Computed values

- aluminium nitride (AlN), defect pair of a Zn substitutional on Al and a Be substitutional on Al, lowest formation energy configuration for each q: HSE06 hybrid DFT (remark: the spin is unsure; not checked against measurements) formation energy change ΔE_form of the defect in charge state 0 for a -1.5% hydrostatic change in cell volume 38 meV, formation energy change ΔE_form of the defect in charge state 0 for a +1.5% hydrostatic change in cell volume -47 meV, formation enthalpy change of the defect in charge state 0 with -2% equibiaxial strain in the (001) plane 104 meV, formation enthalpy change of the defect in charge state 0 with +2% equibiaxial strain in the (001) plane -122 meV, strain-induced shift in formation energy for the lowest-energy defect orientation, uniaxial stress along [100], -1% strain, q = 0 16 meV, strain-induced shift in formation energy for the lowest-energy defect orientation, uniaxial stress along [100], +1% strain, q = 0 -23 meV
- amorphous HfO2 with 6.7 F per nm², ligand transfer F* + Hhfac → hfac* + HF, which hands hfac to a top Hf atom (originally bonded to 5 F and 1 O), 1.19 nm² cell: rev-vdW-DF2//r2SCAN+rVV10 (remark: not checked against measurements; one patch of a glass that a learned potential made; the surface is metastable, as it has a lower form) energy of the lowest-energy bound state located relative to the separated reactants -1.32 eV, ΔE from the most strongly bound state found to the isolated products 1.02 eV
- (0001) surface of β-Si3N4 with 6.0 F/nm² and 6.0 NH/nm², Cl atom (bonded to Ta; Cl-Ta 2.24 Å) of intact adsorbed TaCl5, adsorption density 0.67 nm⁻²: HSE06 ΔSCF on r2SCAN+rVV10 geometries (remark: its lab check passed, but had no case like this) Cl 2p3/2 core ionization energy (relative to the vacuum level of the surface with no adsorbate, calibrated using one experimental peak) 205.61 eV
- cubic ruthenium monosilicide (RuSi) [Pm-3m, #221], [111] tensile test under a steady hydrostatic tensile preload of 2 GPa, otherwise free to deform, stress and strain zeroed after preloading: r2SCAN meta-GGA (remark: past the first instability in r2SCAN) ε_trans (⊥ load, ⊥ [1-10]) at ε_axial = +7.5% -2.2 %, ε_trans (⊥ load, ⊥ [1-10]) at ε_axial = +10% -2.9 %, ε_trans (⊥ load, ⊥ [1-10]) at ε_axial = +12.5% -3.4 %, ε_trans (⊥ load, ⊥ [1-10]) at ε_axial = +15% -4.0 %, ε_trans (⊥ load, ⊥ [1-10]) at ε_axial = +17.5% -4.6 %, ε_trans (⊥ load, ⊥ [1-10]) at ε_axial = +20% -5.1 %
- cubic Al8As7Sb [F-43m, #216], Co interstitial defect, ordered phase of the alloy: HSE06 hybrid DFT (remark: a lower state may be missing; a further charge may be stable; this method missed its lab check) maximum stable charge state 1 e, lower end of the stable charge-state range 0.00 e
- vapor-phase protolysis SiI2(CH3)(N(CH3)2) + HI -> SiI3N(CH3)2 + CH4: transition-state theory with Eckart tunneling on ωB97M-V//ωB97X-D3(BJ) (remark: this method missed its lab check on rates) log10 of the bimolecular rate constant in cm³/(molecule·s) at 100 °C (high-pressure limit) -41.0, log10 of the bimolecular rate constant in cm³/(molecule·s) at 200 °C (high-pressure limit) -35.4, log10 of the bimolecular rate constant in cm³/(molecule·s) at 300 °C (high-pressure limit) -31.6, log10 of the bimolecular rate constant in cm³/(molecule·s) at 400 °C (high-pressure limit) -29.0
- the aqueous cleavage of the Ge-Si bond of GeH(SiH3)2-SiH3 (a cluster model of SiGe) by water (helped by NH3), 3 further explicit waters, etchant at 1 mol/L, an alternative to the lowest path found, direct path with no adduct: LC-ωPBE-D3(BJ)/SMD//B3LYP-D4 (remark: this method missed its lab check; ωB97M-V's barriers for Ge and SiGe are far above those from measured etch rates) largest free energy barrier at 25 °C measured from the reactants or any preceding minimum 181.6 kJ mol⁻¹
- bare wurtzite ZnO(10-10), surface Zn atom (bonded to 3 O, and to 2 O of the adsorbate; level with the adsorbate-free surface's top heavy atom) beside reacted acetylacetone (enol) (split into C5H7O2 (on Zn) and H (on O)), coverage 0.75 per nm²: r2SCAN on r2SCAN+rVV10 geometries (remark: other products may be lower) initial-state Bader charge of Zn (no core hole) 1.35 e, final-state Bader charge of Zn, including the core-hole charge 1.95 e
- amorphous 1:1:4 indium-gallium-zinc oxide, metal atom (of those within 4 Å) whose 1s level changes most at interstitial H (charge +1): HSE06 ΔSCF on r2SCAN geometries (remark: not checked against measurements; a learned potential made the glass; most sites include a lasting rearrangement of the glass) In 3d binding energy shift scatter (1σ, 5 sites where the selected atom is In) 0.31 eV
- (101) face of α-cristobalite (SiO2) bearing 4.9 single silanols (≡Si–OH) per square nanometre, reaction O-AlMe(OH)* + H2O → O-Al(OH)2* + CH4 (co-reactant's ligand exchange; following O-H* + AlMe3 → O-AlMe2* + CH4 and then O-AlMe2* + H2O → O-AlMe(OH)* + CH4; the grafted Al is bonded to one O and one OH of the surface), simulation cell of area 1.63 nm²: RPBE//r2SCAN+rVV10 (remark: not checked against measurements) E(separated products) − E(separated reactants) -1.24 eV, energy of the separated products relative to the separated reactants for the best site identified -1.40 eV, energy change on going from infinitely separated reactants to surface-bound products, before any desorb -1.15 eV, E_des of the gas-phase product -0.09 eV
- CHCHCHCHCHCH on Rh(100): optB88-vdW//rev-vdW-DF2 (remark: the same calculation in rev-vdW-DF2 missed its lab check) E_form using CH4 gas and H2 gas as references 4.34 eV
- Ru [P63/mmc], randomly placed Hf atoms on Ru sites, 12.0 per 100 lattice sites: DFT (PBEsol) typical nearest-neighbor distance d(Hf–Hf) 2.89 angstrom, typical dNN(Hf→Ru) 2.63 angstrom, typical nearest-neighbor distance d(Ru–Ru) 2.60 angstrom
- intermediate in the aqueous cleavage of the Si-C bond of Si(OH)F2-CH2SiH3 (a cluster model of SiC or SiCO) by F⁻ with NH4⁺, 3 further explicit waters, etchant at 1 mol/L, its parts already together, associative path; at this point: adduct: B3LYP-D4/C-PCM silicon–carbon separation along the bond to the leaving group 1.867 angstrom
- Ga dangling bond with three N back-bonds and added SH near the Si3N4 interface on the polar faces of GaN, depth 0.6 Å in the GaN, Ga-polar (0001) face against Si3N4, interface 1: HSE06 hybrid DFT (remark: one site in one model; the site was built around H, so may be tight; a lower structure may be missing; the passivant also bonds to other atoms; a nearby site is lower; a lower state of another sort isn't counted; the defect moves or rebonds away from this site; its depth differs with its charge; not checked against measurements) passivation reaction energy (negative if exothermic) exchanging atoms with orthorhombic S8 and H2 molecules (Fermi level at mid-gap of GaN) -0.06 eV, passivation energy E_pass (H2S in, 1/2 H2 out, negative = exothermic) at midgap Fermi level of GaN 0.37 eV
- cubic diamond (carbon), Te at a substitutional site, q = +1, 1 unpaired spin, defect density 1e20 cm⁻³, without phonon-carrier scattering: HSE06 (partly with r2SCAN force constants) + T-matrix and Boltzmann transport (remark: the same calculation in r2SCAN missed its lab check on dopants that give free carriers; leaves out scattering by the defect's spin or reorientation; from a small supercell, whose images affect the defect strongly) κL (300 K, defect mass perturbation only) 557 W/(m·K), κL (300 K, defect IFC perturbation only) 472 W/(m·K)
- tetragonal AlInP2 [P-4m2, #115], Sn substitutional on In: HSE06 hybrid DFT (remark: a lower state may be missing; a further charge may be stable; this method missed its lab check) maximum stable charge state 1 e